tetragonal SiS2 (space group I-42d), Bi substituting for Si, 1 in 16
functional: HSE06
substitution energy: 2.9 eV

cubic perovskite CsVF3
functional: PBEsol+DMFT
largest lasting moment of a d shell in the paramagnet: 2.969 μB
largest instantaneous moment of a d shell: 3.003 μB

MgCo4Ga3 (space group R-3m), (11-20) surface, 4.0 Å film
functional: PBEsol
density of states within about 0.2 eV of the Fermi level: 1.261 states/eV per atom
spin polarisation near the Fermi level: -62.24 %
largest spin moment on one atom: 1.289 μB

Ta5NbC6 (space group P-3m1), neutral Nb vacancy defect, calculated in a cell of 48 atoms
functional: BEEF-vdW
density of states within about 0.4 eV of the Fermi level: 0.305 states/eV per atom

MgFe6Ge4 (space group R-3m)
functional: PBEsol
remark: doubtful
net magnetic moment: 0.9 μB/atom

Sc2Mn2SiGe (space group Pmn21)
functional: r²SCAN
remark: not the ground state
density: 4.834 g/cm³
mean distance to the nearest neighbour: 2.629 Å
lattice constant a: 3.878 Å
lattice constant b: 6.769 Å
lattice constant c: 7.864 Å
mean distance from Si to its 9 nearest neighbours: 2.696 Å

Ta4RuRh3Ga2Al2 (space group Imm2)
functional: PBEsol
remark: doubtful: it relaxed to a cell whose proportions differ from the given one's by over 8%
formation energy: -0.5 eV/atom

Al3AsSb2 (space group I-4m2), (100) face, slab thickness = 4.3 Å
functional: r²SCAN
surface energy: 0.6 J/m2